Calculated properties

[r2SCAN] RbNbTeO₆ (space group Imma): r2SCAN band gap before spin-orbit correction = 3.08 eV
[r2SCAN] Ti2Ni9Cu (space group P4/mmm): Ti local moment = -0.09 μ_B, Cu local moment = 0.06 μ_B
[r2SCAN] Ru2GaGe (space group Fm-3m): imaginary part of the interband dielectric function at 3 eV = 13, imaginary part of the interband dielectric function at 5 eV = 6.8
[r2SCAN] La2PdGa3Ge4 (space group P-4m2): Fermi-level DOS projected onto Ge 4p orbitals (per eV per Ge atom) = 0.24